Simulation summary

Formula	Symmetry	System	Method	Remark	Result	measured
CrSbF6	R-3	lattice fixed to that of MoSbF6	PBEsol	-	magnetization M 0.38 μB/atom	-
vacancy-ordered double perovskite cesium hexachlorogermanate	-	-	r²SCAN	-	theoretical lowest direct band-gap energy E_dir 2.663 eV	-
LiScPd2	P4/mmm	-	SCAN	-	electronic density of states near the Fermi level (within about 0.4 eV) 0.301 states/eV per atom	-
Sc2YAl2N5	R3m	+1.5% biaxial strain in the (0001) plane	r²SCAN	-	frequency of the lowest Γ-point optical mode (negative values denote imaginary frequencies) 111.3 cm^-1	-
TaNbPd	P4/nmm	-	LDA	-	cell volume per atom 16.2 Å^3/atom	-
HfSnS4	C2/c	-	SOGGA	doubtful: it includes the strain energy of another functional's geometry	formation energy from the elements -0.95 eV per atom	-
Al3P2Sb	I-4m2	+2% uniaxial strain along [001]	PET-MAD-S 1.6+D3(BJ) (machine-learned potential)	-	cell volume per atom 23.0 Å^3/atom	-
CdZnTe2	Pmm2	ε_biax = -2% in the (001) plane	RS-DDH	-	theoretical lowest direct band-gap energy E_dir 1.695 eV	-
SrMoO4	C2/c	on the lattice of HgMoO4	r²SCAN	-	average high-frequency dielectric constant 3.745; n_avg (long-wavelength limit, mean over directions) 1.935	unstrained SrMoO4 (I41/a): refractive index = 1.91 (at 589 nm)
SrCaAgSb	F-43m	-	r²SCAN	-	cell volume per atom 29.1 Å^3/atom	-
FeCo2AlC	P4/mmm	-	revTPSS	doubtful: it includes the strain energy of another functional's geometry	formation energy from the elements -0.20 eV per atom	-
zirconium dialuminide	P6/mmm	-3% [1-100] uniaxial strain	HSEsol	-	frequency of the lowest Γ-point optical mode (negative values denote imaginary frequencies) 145.3 cm^-1	-
ZnZrIrNi	F-43m	-	HSE06	-	theoretical Eg 0.00 eV	-
RbCdBiI6	P312	at 4.5 GPa	HSE06	-	cell volume per atom 38.4 Å^3/atom	-
Al2B2AsBi3	C2	lattice fixed to that of Ga2B2AsBi3	SevenNet-0 (machine-learned potential)	doubtful: it relaxed to a cell whose proportions differ from the given one's by over 8%	frequency of the lowest Γ-point optical mode (negative values denote imaginary frequencies) 38.39 cm^-1	-
Sc2TiZnN	P4/mmm	-	TM	-	cell volume per atom 15.7 Å^3/atom	-